Crystal  Space group  Case  Theory  Result  experiment
V2TeO6  C2/c  -  r²SCAN+rVV10  density 5.12 g/cm³; cohesive energy 5.40 eV/atom  -
LiRuO2  Pnnm  -  DFT-r2SCAN  density 6.70 g/cm³; energy above competing phases 93 meV/atom; cohesive energy 4.81 eV/atom; states at Fermi level 0.37 per eV per atom  -
KAlW2O8  P-3m1  -  DFT-PBE  density 4.63 g/cm³; cohesive energy 6.23 eV/atom  -
WReSiN3  P-3m1  -  DFT-r2SCAN  density 11.38 g/cm³; cohesive energy 6.43 eV/atom; states at Fermi level 0.19 per eV per atom  -
ordered TlI0.5Br0.5  P4/mmm  -  r²SCAN+rVV10  density 7.60 g/cm³; energy above competing phases 10 meV/atom; cohesive energy 2.74 eV/atom  -
antifluorite Rb2O  -  -  DFT-PBE  density 3.83 g/cm³; cohesive energy 2.45 eV/atom  density 4 g/cm³, cohesive energy 2.569 eV per atom (cubic, 0 K)
ScInSe2  R-3m  -  r²SCAN+rVV10  density 5.27 g/cm³; energy above competing phases 36 meV/atom; cohesive energy 4.43 eV/atom  -
Rb2MnPdF6  P4/mmm  -  r²SCAN+U  density 4.76 g/cm³; energy above competing phases 44 meV/atom  -
Hf2TiI6  R-3m  -  r²SCAN+rVV10  density 7.07 g/cm³; cohesive energy 3.81 eV/atom  -
MgMn2Ge  Cmcm  -  DFT-r2SCAN  density 5.45 g/cm³; energy above competing phases 125 meV/atom; cohesive energy 3.11 eV/atom; states at Fermi level 0.41 per eV per atom  -
RbNiCl3  Pm-3m  -  r²SCAN+U+rVV10  density 3.68 g/cm³; energy above competing phases 44 meV/atom  -
FeBe5  P-3m1  -  DFT-r2SCAN  density 3.31 g/cm³; energy above competing phases 30 meV/atom; cohesive energy 4.03 eV/atom; states at Fermi level 0.24 per eV per atom  FeBe5 (phase not stated): density 3.289 g/cm³ (X-ray density)
Li3CrO4(OH)  R3m  -  r²SCAN+rVV10  density 2.01 g/cm³; energy above competing phases 12 meV/atom; cohesive energy 4.52 eV/atom  -
CsCdPO4  P-3  -  DFT-r2SCAN  density 4.41 g/cm³; cohesive energy 4.54 eV/atom  -
ScTiC2  P63/mmc  -  DFT-r2SCAN  density 4.27 g/cm³; energy above competing phases 55 meV/atom; cohesive energy 6.72 eV/atom; states at Fermi level 0.32 per eV per atom  -
BrCl3  Immm  without spin polarization  DFT-PBE  density 1.89 g/cm³; cohesive energy 1.41 eV/atom  -
EuPt2Al2  Fmmm  -  DFT-r2SCAN  density 10.19 g/cm³; energy above competing phases 134 meV/atom; cohesive energy 5.15 eV/atom; states at Fermi level 0.64 per eV per atom  -
Y2O2(CN2)  P-3m1  -  r²SCAN+rVV10  density 4.30 g/cm³; energy above competing phases -65 meV/atom; cohesive energy 6.97 eV/atom  -
HgAl2Te4  Cmce  -  r²SCAN+rVV10  density 5.40 g/cm³; cohesive energy 3.02 eV/atom  HgAl2Te4 (defect chalcopyrite, I-4): density 5.81 g/cm³ (structure assignment uncertain)
HfSiO4  I41/amd  -  DFT-PBEsol  density 6.95 g/cm³  density 6.976 g/cm³ (hafnon, X-ray)
NiMn12Cl26  P-3  -  r²SCAN+U  density 3.05 g/cm³; energy above competing phases 18 meV/atom  -
NdNbB2S  P3m1  -  DFT-PBE  density 6.83 g/cm³; states at Fermi level 0.21 per eV per atom  -
Rb2AlH3  P63mc  -  DFT-r2SCAN  density 2.29 g/cm³; energy above competing phases 45 meV/atom; cohesive energy 2.22 eV/atom  -
SbBrCl4  P1  -  r²SCAN+D4  density 2.89 g/cm³; energy above competing phases 83 meV/atom  -
KBaPtAs  Pnma  -  r²SCAN+rVV10  density 6.94 g/cm³; energy above competing phases 52 meV/atom; cohesive energy 3.93 eV/atom; states at Fermi level 0.11 per eV per atom  -
NaZn4Sb3  R-3m  -  r²SCAN+rVV10  density 5.60 g/cm³; energy above competing phases 33 meV/atom; cohesive energy 2.18 eV/atom; states at Fermi level 0.12 per eV per atom  -
V2O3F  Amm2  -  r²SCAN+U  density 4.47 g/cm³  V2O3F (rutile, P42/mnm): density 4.57 g/cm³ (X-ray density, X-ray cell)
ThSbTe  P4/nmm  -  DFT-PBE  density 8.84 g/cm³; energy above competing phases -57 meV/atom; cohesive energy 4.84 eV/atom; states at Fermi level 0.51 per eV per atom  -
Mn5Ga8  I4/mmm  -  DFT-r2SCAN  density 6.77 g/cm³; cohesive energy 3.13 eV/atom  -
rock-salt LuSe  Fm-3m  -  DFT-r2SCAN  density 9.57 g/cm³; cohesive energy 5.19 eV/atom; states at Fermi level 0.46 per eV per atom  -
CrMnAs  P4/nmm  -  DFT-PBE  density 7.27 g/cm³; energy above competing phases 67 meV/atom; cohesive energy 3.76 eV/atom; states at Fermi level 0.64 per eV per atom  -
SrCrHO2  Ama2  -  DFT-r2SCAN  density 4.90 g/cm³; energy above competing phases 23 meV/atom; cohesive energy 4.77 eV/atom  -